CuInSn in P42/mmc was studied in DFT-HSE06 (remark: doubtful: it includes the strain energy of another functional's geometry), where its formation energy equals 0.0 eV/atom. monoclinic SrCa₃Zn₄O₈ in Pm was studied in DFT-r2SCAN, where its formation energy equals -2.4 eV/atom. Within SCAN+rVV10, Mg2NH in Fd-3m is found to have a formation energy of -0.7 eV/atom. monoclinic Hf₂PtS₂Te₃Se in Cm was studied in rev-vdW-DF2, where its formation energy equals -0.8 eV/atom. hexagonal Nb₂Fe₃Al in P6₃/mmc was studied in DFT-HSE06, where its formation energy equals -0.1 eV/atom. tetragonal Lu₃Sc₃Ru₄Al₂ in I4/mmm was studied in DFT-r2SCAN, where its formation energy equals -0.6 eV/atom. Y6Si2CI6 in C2/m was studied in SevenNet-l3i5 (machine-learned potential) (remark: doubtful: it includes the strain energy of another functional's geometry), where its formation energy equals -1.2 eV/atom. monoclinic Na₃CrSiCO₇ in P2₁/m was studied in AM05 (remark: doubtful: it includes the strain energy of another functional's geometry), where its formation energy equals -2.0 eV/atom.